Within r2SCAN+rVV10, the reaction N-AlEt2* + NH3 + NH3 → N-AlEt(NH2)* + C2H6 + NH3 (co-reactant's ligand exchange; following N-H* + AlEt3 → N-AlEt2* + C2H6; the grafted Al is bonded to one N and two NH2 of the surface) on NH2/NH-terminated β-Si3N4(0001) (6.0 and 6.0 nm⁻², respectively) (1.50 nm² cell) is found to have a slab HOMO energy vs. vacuum after reaction (any gas-phase product removed) of -4.49 eV, a slab ε_LUMO referenced to the vacuum level (after the step, any evolved gas removed) of -0.83 eV and a Δμ_z per cell (z outward, surface after the step minus surface before, any gaseous product removed) of 0.17 e Å.

Within r2SCAN+rVV10, the etch step (*NH)SiF3 + HCl(g) → *NH2 + SiClF3(g) (HCl breaking the last Si-N back bond) on α-cristobalite SiO2 cut along the (101) plane and hydroxylated to 4.9 Q³ Si–OH groups per nm² (1.63 nm² cell) (remark: the reference surface relaxed to a lower form) is found to have a highest occupied orbital energy of the initial slab on the absolute vacuum scale of -7.88 eV, a vacuum-referenced lowest unoccupied eigenvalue of the slab prior to the step of -1.61 eV, a slab HOMO energy vs. vacuum after reaction, with any gas-phase product removed of -7.45 eV and a position of the slab's lowest empty electronic level after the step and loss of any gaseous product (vacuum level set to zero) of -1.41 eV.